Calculated properties

When a surface W atom (bonded to 10 W, and to C of the adsorbate; level with the adsorbate-free surface's top heavy atom) beside intact adsorbed 1,2,4-triazole on bare W(110) surface (at a coverage of 0.88/nm²) is calculated with r2SCAN ΔSCF on r2SCAN+rVV10 geometries (remark: its lab check passed, but had no case like this), the binding energy Eb of the tungsten 4f7/2 level with respect to the Fermi energy after calibration to one experimental line is 31.17 eV, the W 4f7/2 binding energy shift relative to the substrate peak is -0.22 eV, the W 4f7/2 BE shift from the substrate line (initial-state part only) is -0.08 eV and the final-state relaxation term in BE(W 4f7/2) − BE(substrate W 4f7/2) is -0.14 eV.